First-principles data

CdZn3S2Se2 (R3m) / HSE06 / CBM effective mass: 0.16 m_e
MgGa2GeN4 (I-42m) / OFR2 / CBM effective mass: 0.18 m_e